crystal & symmetry & system & method & remark & result \\
\hline
grain boundary diffusion of La along the Σ5 (210)[001] symmetric tilt grain boundary in fcc Rh & - & - & RPBE & the same calculation in r2SCAN missed its lab check & E_seg relative to the most stable bulk Rh site (negative = bound) -3.11 eV \\
gas-phase dissociative electron attachment e⁻ + Pt(CO)2(NCMe) → Pt(CO)2⁻ + MeCN & - & NCMe: acetonitrile & r²SCAN-D4//ωB97X-D3(BJ) & not checked against measurements & thermochemical onset at 0 K -0.54 eV \\
Ga2O3 in the amorphous state & - & reaction Ga-O + HCl → Ga-Cl + H-O of one molecule with one Ga-O bond, attack at Ga 4-fold coordinated by O, leaving O 2-fold coordinated by Ga with a 103° bond angle, one 1.79 Å bond chosen for low TS and product energies & r²SCAN+rVV10 & a learned potential made the glass; other bonds change too; the molecule falls apart with no barrier; the attacked bond doesn't fully break & ΔZPE of reaction (vs. free molecule + bare glass) 0.15 eV \\
Si dangling bond backed by C_2O in the interface region of SiO2 on the 3C-SiC(001) substrate & - & 0.7 Å into the 3C-SiC from interface 1, total charge 0, reaction: Si• + H2 → Si-H + H & RPBE & one path at one site in one model; the same calculation in HSE06 missed its lab check & IS energy referenced to the separated reactants, neutral dangling bond and gas-phase H2 0.66 eV; energy of the transition state with respect to the neutral dangling bond plus free H2 1.51 eV; asymptotic reaction energy (separated reactants to separated products) 1.11 eV \\
gaseous ScMe2 & - & name: dimethylscandium & binary-encounter-Bethe (BEB) theory on G0W0 levels//ωB97X-D3(BJ) & not checked against measurements & electron-impact ionization rate constant (Maxwellian EEDF, T_e = 2 eV) 1.3e-15 m³/s; electron-impact ionization rate constant (Maxwellian EEDF, T_e = 3 eV) 6.2e-15 m³/s; electron-impact ionization rate constant (Maxwellian EEDF, T_e = 5 eV) 2.7e-14 m³/s; electron-impact ionization rate constant (Maxwellian EEDF, T_e = 10 eV) 1.1e-13 m³/s \\
Si(001)-(2×1) surface terminated with hydrogen except at the reaction site & - & band of the Si-H stretch of SiH3 bonded to Si (mixed with the Si-H stretch of SiH3 bonded to C; one mode per cell) at the reacting site after the step Si2H6(g) → SiH3* + SiH3* (at the two atoms of one dimer (bare Si and bare C)), in-plane cell area of 2.4 nm² & rev-vdW-DF2 & not checked against measurements; the product may have lower forms & IR band intensity per simulation cell (electric field along the surface normal) 5.2 km/mol \\
missing oxygen atom in a low-density amorphous InGaZnO4 network of 5.24 g/cm³ & - & E_F at the CBM, referenced to ½O2 & HSE06 (relaxed in HSE06) & a learned potential made the glass; not checked against measurements & σ(E_f) over sites, q = +2 0.72 eV \\
HF2⁻ cleavage of the Si–H bond of SiH2(NH2)–H in water, a hydrogen-rich nitride or polysilazane cluster model & - & associative pathway, 3 additional explicit waters, etchant concentration 1 mol/L & ωB97M-V/SMD//B3LYP-D4 & this method missed its lab check; probably overstates the barrier, as another protonated group would leave first & activation free energy at 25 °C (largest rise from the reactants or any earlier minimum) 65.3 kJ mol⁻¹; log10(k_Eyring/s⁻¹) per bond at 25 °C with 1 mol/L etchant 1.4 \\
SiO2(101) (α-cristobalite, 4.9 single silanols/nm²) & - & band of the Si-O stretch of OH bonded to Si (mixed with the motion of the slab's own bonds; one mode per cell) at the reacting site after the step O-HfBr3* + H2S → O-HfBr2(SH)* + HBr (earlier: HfBr4 binds at O-H and loses Br as HBr), in-plane cell area of 1.6 nm² & PBEsol & such values missed their lab check in r2SCAN+rVV10; the product may have lower forms & band position (harmonic approximation) 935 cm⁻¹ \\
rhombohedral lithium niobate & R3c, rhombohedral & substitutional rhodium on the niobium site & G₀W₀@r²SCAN + r²SCAN relaxation energies & less sure for a partly filled d or f shell; the host's gap is unsure; not converged with the cell's size; not checked against measurements & (-2/-1) charge transition level above the VBM 2.56 eV \\
Si-substituted Pca2₁ Hf0.75Zr0.25O2, 3.12% of cation sites & - & zero pressure, single Hf23Zr8SiO64 SQS realization, lowest switching path found with all atoms free to move independently, 32 f.u. & LDA & not checked against measurements & energy barrier to polarisation reversal, ΔE_b 24.4 meV per formula unit \\
alpha-alumina & R-3c, rhombohedral & lanthanum-oxygen pair (La_Al–O_i), charge +2, spin 1, about C1 symmetry, nucleus: O with 3 Al at 1.85 to 1.95 Å and 1 La at 2.54 Å, 6.03 Å from the atom with the most spin & HSE06 & - & ¹⁷O principal hyperfine coupling constant (smallest in magnitude) -2.46 MHz; ¹⁷O A-tensor eigenvalue of intermediate magnitude -3.27 MHz; principal component of A(¹⁷O) with the largest absolute value -17.3 MHz; core contribution to the ¹⁷O Fermi contact term 4.23 MHz \\
NH3-mediated In–O bond scission in the In2O3 model cluster In(OH)2(H2O)-OIn(OH)2(H2O) in water & - & alternative path (not the lowest found) with the incoming ligand adding to the metal first, 3 extra explicit waters, 1 M etchant & ωB97M-V/C-PCM//B3LYP-D4 & this method missed its lab check; the metal has fewer neighbors than in many solids, so may react far more easily than its film; the metal may hold too few waters; ωB97M-V's barriers on metals are below measured ones; forms with a further bridge, which can be much lower, were left out & activation free energy at 25 °C (largest rise from the reactants or any earlier minimum) 61.8 kJ mol⁻¹ \\
InGaZnO4:Te (R3m, 11.1% substitution on the Ga site, [Te] = 1.4×10²¹ cm⁻³) & - & host crystal with unmixed Ga and Zn layers at its undoped r2SCAN lattice constants, regularly spaced neutral dopants on sites with mirror symmetry only, without spin-orbit effects & TASK on r²SCAN geometries & not checked against measurements; another form is close in energy, and other methods may prefer it & computed mean energy of the majority-spin Te p level in the gap above the valence band edge 1.72 eV; computed E − E_V at the bottom of the majority-spin Te p gap level 1.67 eV; computed maximum energy of the majority-spin Te p-derived gap states above the VBM 1.75 eV; occupied fraction of the majority-spin Te p-derived defect level in the energy gap 100 %; Te projection of the majority-spin Te p-like in-gap band 51 % \\
amorphous 5:1:6 indium-gallium-zinc oxide & - & O atom (bonded to 1 In and 3 Zn; 3.98 Å from the defect) at an O vacancy holding two H (charge +2; as one H on metal and a hydroxyl; the missing O was bonded to 1 In and 2 Zn; nearest metals Zn at 1.9 Å, Zn at 2.0 Å, In at 2.2 Å, Zn at 2.7 Å and Zn at 3.1 Å) & r2SCAN & such values missed their lab check; a learned potential made the glass & electric quadrupole coupling constant C_Q of the O-17 nucleus -1.54 MHz; EFG asymmetry parameter η 0.62 \\
amorphous 2:3:1 indium-gallium-zinc oxide & - & O atom (bonded to 1 In and 2 Ga; 2.60 Å from the defect) at interstitial H (charge -1; as a hydroxyl; nearest metals Ga at 2.1 Å, Ga at 2.3 Å, In at 2.4 Å, Zn at 2.7 Å and Zn at 3.2 Å) & HSE06 on r²SCAN geometries & such values missed their lab check; a learned potential made the glass; the structure isn't a minimum in HSE06; metals trap two of the electrons, and in HSE06 such forms are almost never as stable as charge +1 & electric quadrupole coupling constant C_Q of the O-17 nucleus 5.41 MHz \\
Cl-for-O substitution in amorphous In-Ga oxide with 1 In to every 1 Ga & - & n-type limit (E_F at the CBM), references ½Cl2 and ½O2 & r2SCAN & a learned potential made the glass; not checked against measurements & σ(E_f) over sites, q = +1 0.33 eV \\
subsurface interstitial O under the Si/Ti-terminated C54-TiSi2(131) surface & - & axes a < b < c, 1.4 O atoms/nm², most stable site 2.15 to 4.3 Å deep & r²SCAN+rVV10 on rescaled rev-vdW-DF2 geometries & the same calculation in rev-vdW-DF2 missed its lab check on pure metals & oxygen absorption energy from H2O gas with release of H2 gas (positive = endothermic) 0.90 eV; E − E(O on surface) 2.93 eV \\
gaseous TiCl3(OSiH3) & - & name: trichloro(siloxo)titanium & G0W0@ωB97X-D3(BJ)//ωB97X-D3(BJ) & not checked against measurements & binding energy of occupied level 1, counted from the highest, with levels of like energy grouped 11.6 eV; binding energy of occupied level 2, counted from the highest, with levels of like energy grouped 11.8 eV; binding energy of occupied level 3, counted from the highest, with levels of like energy grouped 12.6 eV; binding energy of occupied level 4, counted from the highest, with levels of like energy grouped 12.9 eV; binding energy of occupied level 5, counted from the highest, with levels of like energy grouped 13.2 eV; binding energy of occupied level 6, counted from the highest, with levels of like energy grouped 13.6 eV \\
adsorbed IrCl3 on Ir(111) with preadsorbed Al at 11.6 atoms/nm² & - & in-plane cell area 1.03 nm² & RPBE//rev-vdW-DF2 & the same calculation in rev-vdW-DF2 missed its lab check on clean surfaces; an adsorbed state may be short-lived; it may split as it lands; the search may have missed a lower arrangement of the layer & energy of adsorption (negative = exothermic) -4.64 eV \\
normal Hf-O bond at the orthorhombic HfO2(100)/amorphous SiO2 interface & - & 0.6 Å into the orthorhombic HfO2 from interface 1, total charge 0, reaction: Hf-O + H2 → Hf-H + H-O & r²SCAN+rVV10 + transition-state theory with a kT/h prefactor & one path at one site in one model; not checked against measurements & order of magnitude, log10(k/s⁻¹), of the forward rate with zero-point vibrational energy correction at 125 °C -9.6; order of magnitude, log10(k/s⁻¹), of the forward rate with zero-point vibrational energy correction at 400 °C -0.2; zero-point-corrected log10 of the reverse reaction rate in s⁻¹ at 125 °C 4.0; zero-point-corrected log10 of the reverse reaction rate in s⁻¹ at 400 °C 7.9 \\
cubic Y2O3 & Ia-3 & Ca on Y's site next to Si on Y's site, charge -1, spin 1/2, on the Y site with 6 O at a mean 2.28 Å and the Y site with 6 O at a mean 2.28 Å, about C1 symmetry, nucleus: O with 4 Y at 2.22 to 2.37 Å, 2.37 Å from the atom with the most spin & r²SCAN on HSE06 geometries & this charge is never the stable one & nuclear quadrupole coupling constant of ¹⁷O -0.98 MHz; integrated spin magnetization in the atom's Voronoi volume 0.059 electrons \\
bare molybdenum (110) substrate & - & band of the antisymmetric deformation of CH3 bonded to two Mo and Pt (the lower in wavenumber of 2 such; one mode per cell) at the reacting site after the step Pt(MeCp)Me3 → Pt(MeCp)Me2* + Me*, in-plane cell area of 1.1 nm² & rev-vdW-DF2 & such values missed their lab check in r2SCAN+rVV10; other bonds also changed, which the equation doesn't show; the product may have lower forms & band position (harmonic approximation) 1317 cm⁻¹ \\
nickel monosilicide & Pnma, orthorhombic & oxygen trapped by the nickel vacancy, O coordinated by 3 Si, vacancy formation energy included, O from H2O releasing H2, removed Ni referenced to elemental Ni & RPBE on rescaled r²SCAN geometries & not checked against measurements & solution energy without ZPE correction 2.64 eV; solution energy E_sol with r²SCAN ZPE 2.44 eV \\